Calculated properties

Calculations on the gas-phase ion-pair formation e⁻ + WO2H(OiPr) → WO2(OiPr)⁺ + H⁻ + e⁻ with r2SCAN-D4//ωB97X-D3(BJ) (remark: not checked against measurements) yield a thermochemical threshold energy at 0 K of 11.15 eV.
With PBE0-D3(BJ)//ωB97X-D3(BJ), we obtain for the gas-phase ion-pair formation e⁻ + IrCp(C2H4)(CO) → IrCp(C2H4)⁻ + CO⁺ + e⁻ (remark: not checked against measurements) a thermochemical threshold energy at 0 K of 15.93 eV.